Calculated properties

formula; system; theory; remark; result
non-crystalline In–Ga–Zn oxide with [In]:[Ga]:[Zn] = 3:2:1; "Ga atom (neighbours O at 1.83, 1.86 and 1.91 Å; H at 1.60 Å; nearest metal In at 2.94 Å; 1.6 Å from the defect) at an O vacancy with one H 2.0 Å away (charge -1; as H on metal; the missing O was bonded to 3 In and 1 Ga; the metals nearest to the vacant site are Ga at 1.8 Å, In at 1.8 Å, In at 2.2 Å, In at 2.4 Å and Ga at 3.8 Å)"; r²SCAN ΔSCF; "not checked against measurements; a learned potential made the glass; it may ionize in a larger cell; metals trap two of the electrons, and in HSE06 such forms are almost never as stable as charge +1; without the cell's charged background, about 0.2 eV higher per unit of positive charge"; core-level Ga 2p binding-energy shift (relative to its element's mean in the defect-free film) -0.36 eV
pseudomorphic Al0.25Ga0.75N layer on a GaN(0001) substrate; "Ga atom (bonded to 3 N at 1.86 to 1.87 Å; 2.4 Å from the defect's centre; 4.3 Å into the GaN from the interface at the N face (000-1) of GaN) at an N vacancy (charge +3; 3.6 Å into the GaN from the interface at the N face (000-1) of GaN) in a stack"; r²SCAN ΔSCF on HSE06 geometries; "atoms' shifts narrowly missed their lab check; one small model of the interface; the alloy is an ordered stand-in"; core-level Ga 2p binding-energy shift (relative to the mean line inside the GaN without the defect) 1.75 eV
amorphous oxide of Ga and Zn in the atomic ratio 5:1; "Ga atom (neighbours O at 1.85, 1.87 and 1.92 Å; H at 1.60 Å; nearest metal Ga at 2.80 Å; 1.6 Å from the defect) at an O vacancy holding one H (charge -1; as H on metal; the missing O was bonded to 3 Ga; nearest metals Ga at 1.5 Å, Ga at 1.5 Å, Ga at 1.8 Å, Ga at 3.3 Å and Ga at 3.5 Å)"; r²SCAN ΔSCF; "not checked against measurements; a learned potential made the glass; metals trap two of the electrons; without the cell's charged background, about 0.2 eV higher per unit of positive charge"; core-level Ga 2p binding-energy shift (relative to its element's mean in the defect-free film) -0.32 eV
amorphous In-Ga oxide (In:Ga = 1:2); "Ga atom (with a share of the trapped electrons; neighbours O at 1.89, 1.91 and 2.04 Å; nearest metal In at 2.59 Å; 2.1 Å from the defect) at an O vacancy (charge 0; the missing O was bonded to 3 In and 1 Ga; nearest metals In at 1.7 Å, Ga at 2.1 Å, In at 2.3 Å, In at 2.4 Å and Ga at 3.0 Å)"; r²SCAN ΔSCF; "not checked against measurements; a learned potential made the glass"; core-level Ga 2p binding-energy shift (relative to its element's mean in the defect-free film) -0.20 eV
non-crystalline In–Ga–Zn oxide with [In]:[Ga]:[Zn] = 1:1:2; "nearest metal to an H on metal at an O vacancy holding one H (charge -1; with two electrons trapped on metals)"; HSE06 ΔSCF on r²SCAN geometries; "not checked against measurements; a learned potential made the glass; without the cell's charged background, about 0.2 eV higher per unit of positive charge; most sites may ionize in a larger cell; some sites include a lasting rearrangement of the glass; most sites are probably less stable than at charge +1"; "core-level Ga 2p binding-energy shift (relative to its element's mean in the defect-free film, mean over 10 sites where that is Ga) -0.07 eV; core-level Ga 2p binding-energy shift (relative to its element's mean in the defect-free film, lowest of 10 sites where that is Ga) -0.34 eV; core-level Ga 2p binding-energy shift (relative to its element's mean in the defect-free film, highest of 10 sites where that is Ga) 0.40 eV"
amorphous HfO2/amorphous InGaZn4O7 heterostructure; "Ga atom (bonded to 3 O at 1.81 to 2.21 Å and 1 N at 1.83 Å; bonded to the added N; 0.2 Å into the amorphous InGaZn4O7 from the interface) at an O vacancy with 2 N in place of 2 O beside it (charge +6; 1.3 Å into the amorphous InGaZn4O7 from the interface) in a stack"; r²SCAN ΔSCF on HSE06 geometries; "atoms' shifts narrowly missed their lab check; one small model of the interface; includes a wider rearrangement of the stack; an unsure alignment; atoms move off their sites; the defect has rebonded away from its first site"; core-level Ga 2p binding-energy shift (relative to the same atom without the defect) 0.82 eV
non-crystalline In–Ga–Zn oxide with [In]:[Ga]:[Zn] = 2:3:1; "Ga atom (neighbours O at 1.87, 1.88, 1.94 and 2.08 Å; H at 1.71 Å; nearest metal Zn at 2.90 Å; 1.71 Å from the defect) at an O vacancy holding one H (charge -1; as H on metal; the missing O was bonded to 1 In and 2 Ga; nearest metals In at 1.8 Å, Ga at 1.8 Å, Ga at 2.4 Å, Zn at 2.8 Å and In at 2.9 Å)"; r²SCAN ΔSCF; "not checked against measurements; a learned potential made the glass; metals trap two of the electrons, and in HSE06 such forms are almost never as stable as charge +1; without the cell's charged background, about 0.2 eV higher per unit of positive charge"; core-level Ga 2p binding-energy shift (relative to its element's mean in the defect-free film) -0.37 eV
non-crystalline In–Ga–Zn oxide with [In]:[Ga]:[Zn] = 1:2:1; "Ga atom (with a share of the trapped electrons; neighbours O at 1.90, 1.93, 2.12 and 2.31 Å; nearest metal Ga at 2.70 Å; 1.53 Å from the defect) at an O vacancy (charge 0; the missing O was bonded to 1 In and 2 Ga; nearest metals Ga at 1.5 Å, Ga at 1.6 Å, In at 2.3 Å, Zn at 2.9 Å and Zn at 2.9 Å)"; r²SCAN ΔSCF; "not checked against measurements; a learned potential made the glass"; core-level Ga 2p binding-energy shift (relative to its element's mean in the defect-free film) -0.30 eV
amorphous oxide of In and Ga in the atomic ratio 2:1; nearest metal to an H on metal at an O vacancy holding one H (charge +1); r²SCAN ΔSCF; "not checked against measurements; a learned potential made the glass; without the cell's charged background, about 0.2 eV higher per unit of positive charge; some sites aren't minima in HSE06; some sites include a lasting rearrangement of the glass"; "core-level Ga 2p binding-energy shift (relative to its element's mean in the defect-free film, mean over 14 sites where that is Ga) 0.13 eV; core-level Ga 2p binding-energy shift (relative to its element's mean in the defect-free film, lowest of 14 sites where that is Ga) -0.31 eV; core-level Ga 2p binding-energy shift (relative to its element's mean in the defect-free film, highest of 14 sites where that is Ga) 0.52 eV; core-level Ga 2p binding-energy shift (relative to its element's mean in the defect-free film, mean over the 7 sites where it's bonded to 3 O and 1 H) 0.23 eV; core-level Ga 2p binding-energy shift (relative to its element's mean in the defect-free film, mean over the 6 sites where it's bonded to 4 O and 1 H) 0.10 eV"
Ga1 N1; interstitial Ag (Ag_i), charge +1, atom: Ga with 4 N at 1.86 to 2.11 Å, 1 Ag at 2.29 Å and 3 Ga at 2.58 to 2.68 Å, part of the defect; r²SCAN ΔSCF; such values missed their lab check, which had only other elements; "core-level Ga 2p binding-energy shift (relative to the perfect crystal) 1.15 eV; initial-state part of the Ga 2p shift (relative to the perfect crystal) 1.34 eV; final-state (screening) part of the Ga 2p shift (relative to the perfect crystal) -0.19 eV"